Task: estimate the DFT (r2SCAN) result for Co2CaGe2 in P4/nmm, no. 129.
Answer: Drude plasma frequency 2.92 eV, √⟨v_F²⟩ 2.86 ×10⁵ m/s, ρλ 18.3 ×10⁻¹⁶ Ω m², minimum plasma energy ħω_p 1.87 eV, plasma frequency along the direction where it is highest 3.32 eV and ρ0λ along the best axis 14.4 ×10⁻¹⁶ Ω m²

Task: estimate the DFT (r2SCAN) result for Fe3GeN in P-4m2, no. 115.
Answer: Drude plasma frequency 1.67 eV, √⟨v_F²⟩ 1.76 ×10⁵ m/s, ρλ 34.3 ×10⁻¹⁶ Ω m², minimum plasma energy ħω_p 1.32 eV, plasma frequency along the direction where it is highest 1.82 eV and ρ0λ along the best axis 29.4 ×10⁻¹⁶ Ω m²

Q: What does DFT (r2SCAN) give for PtY6Se2S3 in C2/m, no. 12?
A: The Drude plasma frequency is 2.82 eV, the √⟨v_F²⟩ is 3.90 ×10⁵ m/s, the ρλ is 26.5 ×10⁻¹⁶ Ω m², the minimum plasma energy ħω_p is 2.17 eV, the plasma frequency along the direction where it is highest is 3.30 eV and the ρ0λ along the best axis is 21.4 ×10⁻¹⁶ Ω m².

Q: What does DFT (r2SCAN) give for PtNb2Ti in Ama2, no. 40?
A: The Drude plasma frequency is 3.28 eV, the √⟨v_F²⟩ is 3.45 ×10⁵ m/s, the ρλ is 16.7 ×10⁻¹⁶ Ω m², the minimum plasma energy ħω_p is 3.11 eV, the plasma frequency along the direction where it is highest is 3.39 eV and the ρ0λ along the best axis is 15.5 ×10⁻¹⁶ Ω m².

Q: What does DFT (r2SCAN) give for Ga2AgIr2MnTi2 in P-4m2, no. 115?
A: The Drude plasma frequency is 2.25 eV, the √⟨v_F²⟩ is 2.42 ×10⁵ m/s, the ρλ is 25.4 ×10⁻¹⁶ Ω m², the minimum plasma energy ħω_p is 1.65 eV, the plasma frequency along the direction where it is highest is 2.50 eV and the ρ0λ along the best axis is 21.0 ×10⁻¹⁶ Ω m².

Q: What does DFT (r2SCAN) give for Ni4ZrSi2 in P42/mnm, no. 136?
A: The Drude plasma frequency is 2.91 eV, the √⟨v_F²⟩ is 2.41 ×10⁵ m/s, the ρλ is 15.2 ×10⁻¹⁶ Ω m², the minimum plasma energy ħω_p is 2.82 eV, the plasma frequency along the direction where it is highest is 3.08 eV and the ρ0λ along the best axis is 13.9 ×10⁻¹⁶ Ω m².

Q: What does DFT (r2SCAN) give for Ag9Ca2Sr in R-3m, no. 166?
A: The Drude plasma frequency is 4.32 eV, the √⟨v_F²⟩ is 6.62 ×10⁵ m/s, the ρλ is 19.1 ×10⁻¹⁶ Ω m², the minimum plasma energy ħω_p is 4.13 eV, the plasma frequency along the direction where it is highest is 4.67 eV and the ρ0λ along the best axis is 17.6 ×10⁻¹⁶ Ω m².

Q: What does DFT (r2SCAN) give for Hf5Fe4Rh in P4/mmm?
A: The Drude plasma frequency is 3.41 eV, the √⟨v_F²⟩ is 4.31 ×10⁵ m/s, the ρλ is 19.3 ×10⁻¹⁶ Ω m², the minimum plasma energy ħω_p is 1.61 eV, the plasma frequency along the direction where it is highest is 4.02 eV and the ρ0λ along the best axis is 14.1 ×10⁻¹⁶ Ω m².

Task: estimate the DFT (r2SCAN) result for PdAuZn4 in C2/m.
Answer: Drude plasma frequency 8.06 eV, √⟨v_F²⟩ 11.8 ×10⁵ m/s, ρλ 9.11 ×10⁻¹⁶ Ω m², minimum plasma energy ħω_p 7.69 eV, plasma frequency along the direction where it is highest 8.31 eV and ρ0λ along the best axis 8.51 ×10⁻¹⁶ Ω m²

Q: What does DFT (r2SCAN) give for Co9FeCr2 in P4/mmm, no. 123?
A: The Drude plasma frequency is 3.70 eV, the √⟨v_F²⟩ is 2.67 ×10⁵ m/s, the ρλ is 11.5 ×10⁻¹⁶ Ω m², the minimum plasma energy ħω_p is 3.43 eV, the plasma frequency along the direction where it is highest is 3.83 eV and the ρ0λ along the best axis is 10.5 ×10⁻¹⁶ Ω m².

Task: estimate the DFT (r2SCAN) result for AlFe6Sc12 in Im-3, no. 204.
Answer: Drude plasma frequency 1.63 eV, √⟨v_F²⟩ 1.47 ×10⁵ m/s, ρλ 29.2 ×10⁻¹⁶ Ω m² and charge-current spin polarization Pj 9 %

Task: estimate the DFT (r2SCAN) result for Al12Co4Y3 in P63/mmc, no. 194.
Answer: Drude plasma frequency 1.99 eV, √⟨v_F²⟩ 2.88 ×10⁵ m/s, ρλ 41.0 ×10⁻¹⁶ Ω m², minimum plasma energy ħω_p 1.81 eV, plasma frequency along the direction where it is highest 2.07 eV and ρ0λ along the best axis 38.8 ×10⁻¹⁶ Ω m²

Task: estimate the DFT (r2SCAN) result for GaTa2B in P63/mmc, no. 194.
Answer: Drude plasma frequency 4.06 eV, √⟨v_F²⟩ 6.61 ×10⁵ m/s, ρλ 20.9 ×10⁻¹⁶ Ω m², minimum plasma energy ħω_p 3.82 eV, plasma frequency along the direction where it is highest 4.49 eV and ρ0λ along the best axis 16.8 ×10⁻¹⁶ Ω m²

Q: What does DFT (r2SCAN) give for Au6PdCa in P4/mmm, no. 123?
A: The Drude plasma frequency is 5.65 eV, the √⟨v_F²⟩ is 8.13 ×10⁵ m/s, the ρλ is 13.3 ×10⁻¹⁶ Ω m², the minimum plasma energy ħω_p is 5.53 eV, the plasma frequency along the direction where it is highest is 5.89 eV and the ρ0λ along the best axis is 12.6 ×10⁻¹⁶ Ω m².

Q: What does DFT (r2SCAN) give for Au2AgMg3YGd2 in Amm2, no. 38?
A: The Drude plasma frequency is 2.48 eV, the √⟨v_F²⟩ is 2.81 ×10⁵ m/s, the ρλ is 25.0 ×10⁻¹⁶ Ω m², the minimum plasma energy ħω_p is 2.35 eV, the plasma frequency along the direction where it is highest is 2.65 eV and the ρ0λ along the best axis is 21.4 ×10⁻¹⁶ Ω m².

Q: What does DFT (r2SCAN) give for Ti4Zr2C3S3 in C2/c, no. 15?
A: The Drude plasma frequency is 2.50 eV, the √⟨v_F²⟩ is 3.74 ×10⁵ m/s, the ρλ is 32.1 ×10⁻¹⁶ Ω m², the minimum plasma energy ħω_p is 1.83 eV, the plasma frequency along the direction where it is highest is 2.79 eV and the ρ0λ along the best axis is 26.3 ×10⁻¹⁶ Ω m².

Task: estimate the DFT (r2SCAN) result for AgMgCa2 in P4/mmm, no. 123.
Answer: Drude plasma frequency 5.58 eV, √⟨v_F²⟩ 6.52 ×10⁵ m/s, ρλ 11.3 ×10⁻¹⁶ Ω m², minimum plasma energy ħω_p 5.33 eV, plasma frequency along the direction where it is highest 5.70 eV and ρ0λ along the best axis 11.1 ×10⁻¹⁶ Ω m²

Task: estimate the r2SCAN+rVV10 result for Tl3BiTe in P21/m.
Answer: Drude plasma frequency 0.86 eV, √⟨v_F²⟩ 4.00 ×10⁵ m/s, ρλ 289 ×10⁻¹⁶ Ω m², minimum plasma energy ħω_p 0.73 eV, plasma frequency along the direction where it is highest 1.01 eV and ρ0λ along the best axis 216 ×10⁻¹⁶ Ω m²

Q: What does DFT (r2SCAN) give for Ba8PdAu2N in Cmmm?
A: The Drude plasma frequency is 1.53 eV, the √⟨v_F²⟩ is 2.21 ×10⁵ m/s, the ρλ is 50.5 ×10⁻¹⁶ Ω m², the minimum plasma energy ħω_p is 1.46 eV, the plasma frequency along the direction where it is highest is 1.62 eV and the ρ0λ along the best axis is 47.0 ×10⁻¹⁶ Ω m².

Task: estimate the DFT (r2SCAN) result for AuMn2N in P63/mmc, no. 194.
Answer: Drude plasma frequency 3.81 eV, √⟨v_F²⟩ 4.41 ×10⁵ m/s, ρλ 16.4 ×10⁻¹⁶ Ω m², minimum plasma energy ħω_p 2.53 eV, plasma frequency along the direction where it is highest 4.32 eV and ρ0λ along the best axis 12.9 ×10⁻¹⁶ Ω m²

Task: estimate the DFT (r2SCAN) result for Mo2Nb6Ta in C2/m, no. 12.
Answer: Drude plasma frequency 6.12 eV, √⟨v_F²⟩ 4.81 ×10⁵ m/s, ρλ 7.00 ×10⁻¹⁶ Ω m², minimum plasma energy ħω_p 5.34 eV, plasma frequency along the direction where it is highest 7.22 eV and ρ0λ along the best axis 4.94 ×10⁻¹⁶ Ω m²

Q: What does DFT (r2SCAN) give for La6RhPd5 in Immm?
A: The Drude plasma frequency is 4.73 eV, the √⟨v_F²⟩ is 5.43 ×10⁵ m/s, the ρλ is 12.6 ×10⁻¹⁶ Ω m², the minimum plasma energy ħω_p is 4.45 eV, the plasma frequency along the direction where it is highest is 4.96 eV and the ρ0λ along the best axis is 11.6 ×10⁻¹⁶ Ω m².

Q: What does r2SCAN+rVV10 give for Ba2InBiP in P21/m?
A: The Drude plasma frequency is 2.02 eV, the √⟨v_F²⟩ is 3.43 ×10⁵ m/s, the ρλ is 43.3 ×10⁻¹⁶ Ω m², the minimum plasma energy ħω_p is 0.58 eV, the plasma frequency along the direction where it is highest is 2.96 eV and the ρ0λ along the best axis is 20.4 ×10⁻¹⁶ Ω m².

Q: What does DFT (r2SCAN) give for GaPdPu in P63/mmc, no. 194?
A: The Drude plasma frequency is 1.81 eV, the √⟨v_F²⟩ is 2.26 ×10⁵ m/s, the ρλ is 38.5 ×10⁻¹⁶ Ω m², the minimum plasma energy ħω_p is 1.73 eV, the plasma frequency along the direction where it is highest is 1.96 eV and the ρ0λ along the best axis is 36.2 ×10⁻¹⁶ Ω m².

Task: estimate the DFT (r2SCAN) result for Mg2HfZn9 in R-3m.
Answer: Drude plasma frequency 3.96 eV, √⟨v_F²⟩ 5.14 ×10⁵ m/s, ρλ 17.5 ×10⁻¹⁶ Ω m², minimum plasma energy ħω_p 3.46 eV, plasma frequency along the direction where it is highest 4.19 eV and ρ0λ along the best axis 15.5 ×10⁻¹⁶ Ω m²

Q: What does DFT (r2SCAN) give for Fe5VTa2B2 in P4/mbm, no. 127?
A: The Drude plasma frequency is 2.56 eV, the √⟨v_F²⟩ is 2.89 ×10⁵ m/s, the ρλ is 24.3 ×10⁻¹⁶ Ω m², the minimum plasma energy ħω_p is 1.15 eV, the plasma frequency along the direction where it is highest is 4.13 eV and the ρ0λ along the best axis is 9.99 ×10⁻¹⁶ Ω m².

Q: What does r2SCAN+rVV10 give for Mn3TlS6 in P-3m1, no. 164?
A: The Drude plasma frequency is 2.43 eV, the √⟨v_F²⟩ is 3.88 ×10⁵ m/s, the ρλ is 35.3 ×10⁻¹⁶ Ω m², the minimum plasma energy ħω_p is 1.28 eV, the plasma frequency along the direction where it is highest is 2.83 eV and the ρ0λ along the best axis is 27.0 ×10⁻¹⁶ Ω m².

Q: What does DFT (r2SCAN) give for Y6P3Se2S in C2/m?
A: The Drude plasma frequency is 4.36 eV, the √⟨v_F²⟩ is 7.21 ×10⁵ m/s, the ρλ is 19.5 ×10⁻¹⁶ Ω m², the minimum plasma energy ħω_p is 3.78 eV, the plasma frequency along the direction where it is highest is 4.74 eV and the ρ0λ along the best axis is 17.1 ×10⁻¹⁶ Ω m².

Q: What does DFT (r2SCAN) give for NaLaPd2In4 in Amm2?
A: The Drude plasma frequency is 3.63 eV, the √⟨v_F²⟩ is 5.69 ×10⁵ m/s, the ρλ is 22.6 ×10⁻¹⁶ Ω m², the minimum plasma energy ħω_p is 3.43 eV, the plasma frequency along the direction where it is highest is 3.86 eV and the ρ0λ along the best axis is 19.3 ×10⁻¹⁶ Ω m².

Q: What does r2SCAN+rVV10 give for Cs2CaYbAs2 in P-4m2?
A: The Drude plasma frequency is 0.45 eV, the √⟨v_F²⟩ is 1.43 ×10⁵ m/s, the ρλ is 658 ×10⁻¹⁶ Ω m², the minimum plasma energy ħω_p is 0.33 eV, the plasma frequency along the direction where it is highest is 0.50 eV and the ρ0λ along the best axis is 549 ×10⁻¹⁶ Ω m².

Task: estimate the DFT (r2SCAN) result for AuAgSr2 in Pmc21, no. 26.
Answer: Drude plasma frequency 3.47 eV, √⟨v_F²⟩ 5.30 ×10⁵ m/s, ρλ 23.0 ×10⁻¹⁶ Ω m², minimum plasma energy ħω_p 2.93 eV, plasma frequency along the direction where it is highest 3.79 eV and ρ0λ along the best axis 19.5 ×10⁻¹⁶ Ω m²

Task: estimate the DFT (r2SCAN) result for Ag3IrY4 in R-3m, no. 166.
Answer: Drude plasma frequency 4.47 eV, √⟨v_F²⟩ 5.06 ×10⁵ m/s, ρλ 13.0 ×10⁻¹⁶ Ω m², minimum plasma energy ħω_p 4.23 eV, plasma frequency along the direction where it is highest 4.59 eV and ρ0λ along the best axis 12.4 ×10⁻¹⁶ Ω m²